Simulation summary

Compound  Space group  Case  Method  Remark  Result
monoclinic zirconium(IV) oxide  P2$_1$/c  nearest-neighbor Si$_\text{Zr}$–Ga$_\text{Zr}$ pair, charge -1, atom: Ga with 6 O at 1.92 to 2.09 Å, part of the defect  r2SCAN ΔSCF  such values missed their lab check, which had only other elements  Ga 2p core-level binding energy shift relative to substitutional Ga on the Zr site in charge state -1 -0.08 eV; initial-state component of the Ga 2p XPS chemical shift, referenced to gallium substituting for zirconium in the -1 charge state -0.12 eV; Ga 2p XPS shift due to final-state effects (referenced to gallium substituting for zirconium in the -1 charge state) 0.04 eV
non-crystalline Ga$_2$O$_3$  -  Ga atom (neighbours O at 1.83, 1.84 and 1.94 Å; H at 1.54 Å; nearest metal Ga at 2.91 Å; 1.54 Å from the defect) at interstitial H (charge -1; as H on metal; nearest metals Ga at 1.5 Å, Ga at 2.6 Å, Ga at 3.4 Å, Ga at 3.4 Å and Ga at 3.5 Å)  LAK ΔSCF on r2SCAN geometries  not checked against measurements; a learned potential made the glass; usually not the lowest form at this charge; without the cell's charged background, about 0.2 eV higher per unit of positive charge  Ga 2p XPS binding energy shift vs. the mean over Ga atoms in the defect-free film -0.85 eV